Relaxed structures from a DFT study of randomly placed interstitial C atoms in CoSi2 (Fm-3m); 2.9 per 100 lattice sites, begun near sites of Co, with those atoms pushed between the sites instead

They can include metastable forms, forms that only their symmetry keeps from distorting, and reference structures, such as a clean host or a free molecule. Many lattices were held, and may come from another functional. Learned potentials proposed many of the starting structures, and made any amorphous part.

A periodic cell (6 C, 69 Co and 138 Si atoms), relaxed in PBEsol with the lattice free:
213
Lattice="5.346 -8.0061 7.9598 -10.6334 -7.9262 -2.6124 8.098 -8.015 -10.6744" pbc="T T T"
Si -0.852 -14.939 -12.3
C -1.994 -13.91 -11.249
C 2.554 -12.66 -11.043
Co 0.318 -16.072 -10.745
Co 5.249 -10.684 -10.643
Si -1.282 -14.601 -9.554
Si 3.915 -12.022 -9.425
Si 1.371 -11.922 -9.398
Si 1.446 -17.435 -9.257
Si -1.152 -17.268 -9.326
Si 6.702 -11.931 -9.319
Si 4.025 -9.254 -9.291
Si 6.718 -9.327 -9.339
Si 1.324 -14.788 -9.198
Si 4.215 -14.742 -9.21
Si -3.956 -14.632 -9.191
Si -1.353 -11.891 -9.192
Co 0.073 -13.306 -8.155
Co -2.516 -15.874 -8.086
Co 5.319 -13.253 -8.087
Co 2.701 -10.648 -8.061
Co 5.451 -7.861 -8.063
Co 2.788 -16.044 -8.021
Co -5.262 -13.229 -7.993
Co 8.028 -10.635 -7.961
Co 0.135 -18.674 -7.939
Co -2.633 -10.57 -7.9
Si -1.237 -17.252 -6.702
Si -3.91 -14.604 -6.651
Si -1.216 -14.601 -6.678
Si 1.399 -14.637 -6.681
Si 6.658 -14.541 -6.748
Si -6.513 -11.971 -6.653
Si -1.22 -11.956 -6.659
Si 1.385 -11.973 -6.689
Si 6.695 -11.98 -6.66
Si 4.036 -11.941 -6.68
Si 1.398 -9.297 -6.666
Si 4.048 -9.284 -6.695
Si 6.684 -9.302 -6.689
Si 1.479 -20.009 -6.636
Si 4.15 -20.024 -6.593
Si 1.447 -17.327 -6.607
Si 4.081 -17.346 -6.62
Si 4.05 -14.632 -6.648
Si 9.397 -12.007 -6.614
Si -3.941 -11.899 -6.586
Si -1.228 -9.273 -6.62
Si -3.909 -9.246 -6.594
Si 3.999 -6.703 -6.621
Co -2.57 -13.278 -5.364
Co 2.714 -13.301 -5.377
Co 5.375 -10.614 -5.364
Co 2.811 -18.69 -5.259
Co 0.098 -15.949 -5.341
Co 5.423 -15.918 -5.336
Co 8.005 -15.947 -5.316
Co 8.052 -13.361 -5.333
Co -7.893 -10.614 -5.302
Co 0.091 -10.635 -5.337
Co -2.553 -7.952 -5.293
Co 2.702 -7.965 -5.318
Co -5.329 -10.515 -5.201
Si -6.785 -8.964 -4.158
Si 6.744 -9.269 -4.067
Si 1.723 -22.651 -4.028
Si 1.377 -19.81 -4.021
Si 6.549 -19.699 -4.03
Si 1.392 -17.262 -3.989
Si -1.249 -17.242 -4.003
Si 4.018 -17.215 -3.976
Si 12.111 -14.727 -3.995
Si -3.916 -14.577 -3.971
Si -1.241 -14.6 -4.021
Si 1.391 -14.598 -4.002
Si 4.029 -14.592 -3.997
Si 6.646 -14.542 -3.95
Si -6.464 -12.004 -3.973
Si -3.82 -12.003 -4.024
Si -1.213 -11.962 -3.996
Si 1.412 -11.961 -4.012
Si 4.047 -11.95 -4.03
Si 9.425 -12.023 -3.986
Si 6.7 -11.948 -4.044
Si -1.219 -9.308 -3.974
Si 1.396 -9.308 -3.985
Si 4.048 -9.307 -4.018
Si -3.847 -9.244 -3.984
Si -3.881 -6.688 -3.977
Si -1.225 -6.635 -3.957
Si 1.403 -6.644 -3.964
Si 4.033 -6.634 -3.972
Si 1.457 -4.061 -4.031
Si 3.989 -20.182 -3.907
Si 6.561 -17.315 -3.948
Si 9.341 -17.32 -3.918
Si 9.444 -14.573 -3.925
Co 7.968 -16.008 -2.757
Co 8.051 -10.631 -2.752
Co -2.577 -15.899 -2.667
Co 2.695 -15.926 -2.666
Co 0.076 -13.282 -2.665
Co 5.37 -13.258 -2.665
Co -2.548 -10.655 -2.652
Co 2.722 -10.624 -2.673
Co 5.383 -7.965 -2.694
Co 5.199 -18.663 -2.613
Co 0.067 -18.629 -2.627
Co 10.834 -13.386 -2.56
Co -5.273 -13.224 -2.559
Co -5.068 -10.686 -2.585
Co -5.355 -8.06 -2.566
Co 0.09 -7.962 -2.623
Co -2.591 -5.357 -2.557
Co 2.701 -5.226 -2.574
C -8.157 -10.886 -1.972
Si 0.854 -1.753 -1.702
Si -6.792 -9.511 -1.497
Si -4.069 -3.934 -1.466
Si -1.248 -17.234 -1.368
Si 9.318 -14.726 -1.431
Si 6.737 -11.959 -1.383
Si 4.051 -11.937 -1.367
Si 9.344 -11.929 -1.446
Si 4.064 -9.305 -1.357
Si 6.721 -9.315 -1.413
Si -3.797 -6.784 -1.419
Si 1.465 -19.873 -1.276
Si 6.653 -17.288 -1.349
Si 1.388 -17.237 -1.302
Si 4.021 -17.218 -1.284
Si -3.935 -14.624 -1.313
Si -1.245 -14.588 -1.319
Si 1.372 -14.613 -1.33
Si 4.068 -14.62 -1.349
Si 6.712 -14.609 -1.349
Si -1.235 -11.983 -1.286
Si 1.401 -11.954 -1.336
Si -9.322 -9.393 -1.286
Si -3.775 -9.347 -1.265
Si -1.215 -9.312 -1.307
Si 1.415 -9.309 -1.318
Si -1.203 -6.665 -1.265
Si 4.066 -6.674 -1.332
Si 1.382 -6.612 -1.295
Si -6.669 -11.976 -1.201
Si -3.809 -12.023 -1.209
Si -1.409 -3.972 -1.211
Si -6.41 -6.323 -1.135
Si 1.675 -3.854 -0.922
Co 0.131 -0.243 -0.218
Co 8.152 -13.324 -0.061
Co 5.415 -15.918 0.008
Co 2.745 -13.307 -0.049
Co 10.761 -13.279 0.016
Co -5.265 -10.586 -0.014
Co 0.074 -10.62 0.042
Co 5.42 -10.638 -0.021
Co 2.705 -7.944 0.005
Co 0.067 -5.195 0.03
Co 0.036 -15.921 0.061
Co -2.584 -13.351 0.093
Co -2.612 -7.989 0.077
Co -5.211 -7.896 0.055
Si -1.132 -17.329 1.227
Si 4.044 -12.033 1.224
Si 6.795 -12.035 1.21
Si 4.024 -9.257 1.232
Si 6.779 -9.267 1.222
Si -3.994 -14.56 1.302
Si 1.478 -14.631 1.306
Si 4.083 -14.605 1.335
Si 6.73 -14.611 1.33
Si 1.444 -11.949 1.281
Si -1.276 -14.616 1.445
Si -6.582 -11.978 1.412
Si -3.926 -11.961 1.403
Si -1.219 -11.989 1.388
Si 9.323 -11.915 1.352
Si -1.261 -9.331 1.363
Si 1.409 -9.316 1.383
Si 1.369 -6.681 1.366
Si 4.047 -6.682 1.393
Si -1.264 -6.604 1.364
Si -3.873 -9.411 1.451
Si 1.237 -4.081 1.604
Co 5.457 -10.644 2.512
Co 0.189 -13.31 2.64
Co 2.874 -10.649 2.63
Co -5.245 -13.368 2.725
Co 5.396 -13.208 2.703
Co 8.022 -10.611 2.681
Co 2.703 -5.369 2.732
Co -2.551 -10.7 2.787
Co 5.361 -8.094 2.766
Co 0.015 -8.008 2.773
C -2.229 -15.402 2.965
Si 1.69 -12.165 3.803
Si -3.785 -14.687 3.908
Si 1.31 -9.501 4.02
Si 6.778 -9.265 3.995
Si -1.474 -9.2 3.963
Si 1.349 -6.596 3.988
Si -1.039 -14.422 4.131
Si -1.065 -11.863 4.068
Si 4.11 -11.926 4.135
Si 3.919 -9.335 4.106
Si 3.962 -6.728 4.052
C 0.558 -11.111 4.859
Co -2.454 -13.215 5.348
Co 2.493 -8.018 5.377
C 4.615 -10.583 5.52
Si 3.751 -9.306 6.728

A periodic cell (6 C, 69 Co and 138 Si atoms), relaxed in PBEsol with the lattice free:
213
Lattice="7.962 8.0437 -5.3759 -10.5989 8.0081 -2.7163 0.0125 7.9243 13.2792" pbc="T T T"
Si -3.948 14.699 -6.744
Si -1.384 14.668 -6.718
Co -2.569 13.318 -5.458
Co 0.032 10.659 -5.36
Si -1.34 9.309 -4.068
Si -3.993 9.366 -4.062
Si -6.615 11.997 -4.089
Si -3.933 11.99 -4.089
Si 1.361 11.988 -4.057
Si -3.915 14.602 -4.088
Si -1.302 14.585 -4.054
Si 1.363 14.649 -4.072
Si 4.002 6.684 -3.973
Si 1.31 9.28 -4.029
Si 4.023 9.311 -4.011
Si 6.67 9.349 -4.016
Si 3.925 11.94 -4.004
Si -1.313 11.958 -4.028
Co -5.274 13.323 -2.77
C -2.596 15.343 -2.804
Co 2.645 5.329 -2.679
Co -7.957 7.912 -2.673
Co -0.073 7.9 -2.75
Co -10.53 8.019 -2.708
Co -5.396 7.996 -2.736
Co -7.942 10.587 -2.725
Co -2.665 10.631 -2.709
Co 2.631 10.614 -2.71
Co 0.048 13.332 -2.746
Co -2.584 18.573 -2.738
Co 5.397 8.01 -2.609
Si -3.896 6.563 -1.621
Si 3.939 11.969 -1.487
Si -3.921 14.633 -1.505
Si -1.33 14.605 -1.453
Si 1.357 6.665 -1.353
Si 3.988 6.66 -1.373
Si -3.987 9.296 -1.393
Si -1.334 9.315 -1.391
Si 1.279 9.285 -1.415
Si 3.991 9.366 -1.356
Si 6.554 9.428 -1.412
Si -6.588 11.994 -1.438
Si -3.969 11.985 -1.391
Si -1.319 11.984 -1.41
Si 1.316 11.97 -1.387
Si 1.343 14.672 -1.428
Si -3.994 3.832 -1.279
Si -1.229 3.904 -1.268
Si 1.36 4.005 -1.342
Si -6.541 6.667 -1.289
Si -1.178 6.684 -1.321
Si -9.317 9.402 -1.332
Si -6.562 9.402 -1.31
Si -1.245 17.445 -1.288
Si -4.039 17.515 -1.339
Co -5.19 16.052 -0.235
Co -5.232 5.295 -0.131
Co -2.656 7.83 -0.146
Co 2.674 8.027 -0.057
Co -0.017 10.64 -0.062
Co -2.647 13.349 -0.091
Co -7.877 13.372 -0.068
Co 2.719 13.351 -0.106
Co 5.3 13.435 -0.099
Co -0.083 15.976 -0.135
Co -2.654 18.843 -0.129
Co -2.602 2.663 0.041
Co -2.618 5.26 -0.028
Co -0.012 5.302 0.033
Co -8.009 7.925 -0.04
Co 5.403 10.862 -0.003
Co -5.27 10.707 0.055
Si -6.471 14.71 1.112
Si -3.824 14.856 1.09
Si 4.001 6.679 1.231
Si -3.913 9.227 1.173
Si -6.683 9.276 1.236
Si -1.354 9.312 1.246
Si 3.986 9.355 1.236
Si 3.848 11.934 1.186
Si -6.72 11.955 1.177
Si -1.352 11.981 1.249
Si 1.302 11.985 1.237
Si -9.245 12.104 1.241
Si 1.296 14.645 1.226
Si 3.887 14.788 1.159
Si -3.92 17.378 1.238
Si 1.367 3.989 1.339
Si -4.051 6.701 1.308
Si 1.369 6.698 1.289
Si -9.173 9.333 1.262
Si 1.352 9.367 1.283
Si -4.059 12.227 1.339
Si -1.298 14.624 1.272
Si -1.307 17.336 1.261
Si 1.341 17.267 1.254
Si -1.238 3.92 1.409
Si -1.26 6.729 1.353
Si -1.304 19.876 1.387
Si 6.413 12.276 1.613
C -4.964 13.827 2.205
Co -2.673 5.358 2.599
Co -5.352 8.076 2.602
Co 0.04 8.06 2.631
Co -5.378 10.658 2.635
Co -2.785 10.674 2.551
Co 2.739 10.719 2.621
Co 0.013 13.303 2.572
Co 2.723 15.93 2.573
Co -2.596 16.026 2.565
Co -5.258 18.649 2.56
Co 0.046 18.589 2.632
Co -7.968 10.778 2.7
Co -2.524 21.264 2.666
Co 0.046 2.644 2.785
C 5.553 13.213 3.152
Si -6.389 14.421 3.598
Si -3.919 14.648 3.782
Si -6.568 17.357 3.805
Si -1.327 4.044 3.881
Si -4.05 6.716 3.853
Si -1.267 6.731 3.888
Si 1.32 6.674 3.918
Si 1.41 9.349 3.93
Si 4.035 9.307 3.913
Si -1.36 9.365 3.9
Si -1.318 11.978 3.879
Si 1.331 11.991 3.927
Si 1.35 14.625 3.912
Si 4.049 14.607 3.906
Si -1.285 14.65 3.91
Si -3.973 17.279 3.908
Si 1.404 17.266 3.945
Si -6.691 9.252 4.013
Si -3.943 9.265 3.996
Si -3.896 11.894 4.041
Si 4.064 12.006 3.965
Si 6.71 14.61 3.999
Si -1.281 17.27 3.96
Si -1.251 19.911 4.006
Si -3.958 19.952 3.962
Si 6.708 11.97 4.15
Si -6.69 12.126 4.05
Si -9.173 12.166 4.14
Co -5.412 15.798 5.114
Co -0.018 10.648 5.225
Co -5.371 10.684 5.223
Co -2.713 13.324 5.186
Co 2.711 13.311 5.219
Co 5.354 15.938 5.21
Co -7.991 16.07 5.158
Co 2.754 18.674 5.225
Co 2.767 7.862 5.277
Co -2.643 7.955 5.296
Co 0.053 15.95 5.258
Co -2.639 18.599 5.25
C 0.056 20.656 5.329
Co -0.07 5.213 5.428
C -8.102 12.966 5.708
Si 1.295 6.686 6.465
Si 1.292 9.37 6.502
Si -1.347 11.993 6.531
Si -9.252 14.477 6.539
Si -6.702 14.496 6.462
Si -4.026 14.602 6.526
Si -1.33 14.626 6.543
Si -4.009 17.227 6.492
Si -6.558 17.323 6.541
Si -3.971 19.957 6.55
Si -1.24 6.797 6.552
Si -3.997 9.356 6.61
Si -1.313 9.351 6.613
Si -6.676 11.848 6.648
Si -3.99 11.985 6.623
Si 1.337 11.998 6.566
Si 3.989 11.978 6.608
Si 1.358 14.609 6.594
Si 4.015 14.619 6.581
Si 6.635 14.626 6.623
Si 4.026 17.238 6.593
Si -1.29 17.252 6.582
Si 1.4 17.258 6.581
Si -1.275 19.847 6.578
Si 1.342 19.861 6.584
Co -7.978 15.928 7.782
Co -5.259 18.616 7.846
Co 2.653 10.601 7.9
Co -5.458 13.24 7.911
Co -0.047 13.297 7.922
Co 5.323 13.309 7.939
Co -2.684 15.95 7.851
Co 2.721 15.922 7.938
Co 0.055 7.854 7.963
Co -2.657 10.668 7.95
Si -4.126 14.735 9.026
Si -9.346 14.716 9.128
Si -6.622 14.67 9.108
Si -6.595 17.326 9.112
Si -1.327 9.26 9.244
Si -1.289 11.931 9.172
Si 1.349 11.968 9.227
Si 3.988 11.954 9.246
Si -1.461 14.55 9.243
Si 1.365 14.585 9.227
Si -3.936 9.26 9.277
Si 1.25 9.376 9.281
Si -6.633 11.875 9.34
Si -3.949 12.026 9.276
C -3.028 13.586 10.084
Co -0.074 10.7 10.563
Si 1.275 9.342 11.838
Si -1.302 9.232 11.936

A periodic cell (6 C, 69 Co and 138 Si atoms), relaxed in PBEsol with the lattice free:
213
Lattice="10.6016 -2.6408 7.9729 2.7073 13.3086 -0.0412 -5.3421 2.6061 13.3321" pbc="T T T"
Si 1.413 9.319 1.219
Si 4.055 11.973 1.283
Si 1.164 1.177 1.356
Si 1.382 6.683 1.361
Si 1.138 4.166 1.457
Co 2.668 2.676 1.82
Co 5.32 7.985 2.617
Co 2.682 10.677 2.634
Co 2.667 0.126 2.709
Co 0.035 2.632 2.742
Co 2.69 5.211 2.74
Si -1.447 1.255 3.909
Si 1.516 9.229 3.886
Si 6.659 9.263 3.887
Si 6.671 12.021 3.852
Si 1.433 12.059 3.879
Si 1.25 1.177 4.004
Si 1.419 3.948 4.046
Si 1.369 6.622 4.002
Si 4.015 6.683 3.999
Si 6.638 6.681 3.984
Si 4.06 9.311 3.981
Si 4.059 11.945 3.965
Si 4.032 1.391 4.064
Si 4.097 3.99 4.077
Co 5.309 -0.017 5.304
Co 0.065 2.59 5.349
Co -0.046 5.213 5.266
Co 5.338 5.365 5.345
Co 2.623 8.017 5.323
Co 8.047 8.083 5.288
Co 5.443 10.651 5.283
Co 8.042 10.696 5.3
Co 2.586 13.265 5.309
C 3.333 2.705 5.364
C -0.152 10.439 5.866
Si 9.487 9.275 6.475
Si 6.598 12.1 6.506
Si 6.744 -1.275 6.561
Si 6.665 1.338 6.61
Si 9.266 1.332 6.619
Si 6.668 4.003 6.626
Si 9.29 3.969 6.619
Si 3.981 6.682 6.649
Si 6.679 6.706 6.636
Si 4.042 9.309 6.623
Si 1.27 11.878 6.622
Si 3.991 11.914 6.614
Si -1.44 1.247 6.748
Si 4.047 1.375 6.663
Si -1.413 4.002 6.723
Si 4.085 3.989 6.673
Si -1.323 6.606 6.69
Si 1.316 6.633 6.658
Si 9.313 6.664 6.65
Si 1.281 9.272 6.691
Si 1.222 1.148 6.778
Si 1.264 4.047 6.752
Si 6.717 9.379 6.798
Co 2.702 -0.009 7.931
Co -0.01 2.618 7.93
Co 2.672 5.242 7.924
Co 2.635 10.62 7.905
Co 7.942 -0.071 7.972
Co 5.371 2.628 8.024
Co 10.565 2.628 8.032
Co 7.984 5.321 8.007
Co -0.019 7.921 8.018
Co 5.313 7.987 7.982
Co 10.606 8.127 7.973
Co -0.007 13.211 7.954
C 7.509 10.251 8.39
Si 9.103 9.427 9.121
Si 6.585 4.003 9.239
Si 9.42 4.091 9.213
Si 6.612 6.673 9.249
Si 9.308 6.704 9.184
Si 12.065 9.398 9.166
Si 6.661 11.854 9.222
Si 9.263 -1.351 9.302
Si 6.635 -1.319 9.316
Si 6.608 1.245 9.297
Si 9.225 1.249 9.294
Si -1.348 1.281 9.326
Si 1.321 1.293 9.344
Si 3.967 1.313 9.323
Si -1.332 3.949 9.318
Si 1.308 3.96 9.336
Si 3.987 3.976 9.338
Si 1.33 6.588 9.325
Si 3.976 6.611 9.291
Si 1.329 9.274 9.311
Si 3.928 9.301 9.287
Si -1.307 11.909 9.34
Si 1.343 11.926 9.32
Si 4.004 11.944 9.256
Si -1.347 6.61 9.359
Si -1.343 9.269 9.398
Si 6.498 9.131 9.533
C 7.913 2.01 10.531
Co 10.547 10.561 10.524
Co 5.277 -0.097 10.597
Co 2.659 2.645 10.638
Co 7.987 5.194 10.623
Co 2.671 7.928 10.623
Co 10.683 8.004 10.599
Co 2.691 13.271 10.606
Co -2.666 2.641 10.658
Co -0.028 5.269 10.677
Co 5.398 5.336 10.653
Co 10.594 5.43 10.676
Co -2.673 7.912 10.727
Co 8.084 7.879 10.709
Co 0.031 10.607 10.664
Co 5.281 10.629 10.65
Si 6.641 1.244 11.894
Si 3.97 1.291 11.94
Si 9.171 1.372 11.871
Si 3.983 3.987 11.95
Si 9.163 9.428 11.88
Si 6.648 11.945 11.929
Si 3.983 11.962 11.936
Si -1.281 14.563 11.918
Si 1.343 14.568 11.929
Si 1.321 1.304 11.958
Si -3.938 3.982 11.988
Si -1.37 3.976 11.981
Si 1.334 3.958 11.983
Si -1.351 6.574 12.004
Si 1.344 6.609 11.955
Si 3.997 6.647 11.993
Si -1.32 9.296 11.982
Si 1.352 9.271 11.987
Si 3.952 9.277 11.959
Si 6.596 9.31 12.014
Si -1.325 11.93 11.979
Si 1.363 11.936 11.971
Si 9.285 11.961 11.971
Si 6.6 4.074 12.067
Si 9.431 4.088 12.081
Si 6.579 6.737 12.063
Si 9.553 6.892 12.299
C -2.647 5.302 13.012
Co 5.424 2.631 13.182
Co 8.06 5.417 13.241
Co 7.997 -0.011 13.273
Co -0.057 2.633 13.256
Co 2.67 5.294 13.301
Co -0.018 7.922 13.263
Co -2.668 10.571 13.325
Co 0.022 13.272 13.316
Co 5.36 13.284 13.314
Co 5.288 8.046 13.378
Co 2.706 10.598 13.355
Co 7.987 10.553 13.362
Si 4.07 1.407 14.518
Si 3.917 12.024 14.476
Si 6.774 12.006 14.502
Si 6.636 1.317 14.638
Si 1.269 1.38 14.557
Si 1.359 3.981 14.613
Si 4.033 3.963 14.586
Si 6.659 4.008 14.623
Si 1.352 6.602 14.632
Si 3.971 6.638 14.648
Si 1.307 9.261 14.621
Si -1.317 11.93 14.621
Si 1.317 11.917 14.632
Si 9.338 11.982 14.604
Si 1.374 14.556 14.618
Si -1.162 3.771 14.689
Si 6.6 6.641 14.653
Si -1.149 6.787 14.693
Si 9.284 9.216 14.686
Si -1.333 9.274 14.652
Si 3.966 9.284 14.729
Si 6.57 9.319 14.724
Si 9.204 6.599 14.834
Co 5.25 -0.006 15.949
Co 2.684 2.614 15.905
Co 5.312 5.289 15.947
Co 5.388 13.312 15.866
Co 7.922 2.673 15.98
Co -0.083 5.269 15.971
Co 2.607 7.935 15.989
Co 7.881 7.985 16.011
Co 2.785 13.217 15.992
C 5.085 10.126 16.182
Si 4.174 11.667 17.077
Si 1.314 1.435 17.241
Si 6.619 1.325 17.29
Si 4.048 1.405 17.325
Si 1.325 3.962 17.264
Si 3.992 3.969 17.283
Si 6.61 3.98 17.326
Si 1.305 6.612 17.304
Si 3.976 6.577 17.294
Si 6.597 6.602 17.349
Si 6.539 9.268 17.314
Si 9.34 11.948 17.271
Si 6.799 12.007 17.315
Si 3.878 9.121 17.388
Co 5.293 13.233 18.419
Co 2.616 5.268 18.612
Co 7.915 10.596 18.569
Co 5.326 2.657 18.685
Co 5.267 7.937 18.679
Si 3.953 1.285 19.887
Si 6.684 11.97 19.904
Si 6.627 3.948 20.02
Si 6.589 6.605 19.992
Si 6.614 9.289 19.963
Co 5.302 0.013 21.221
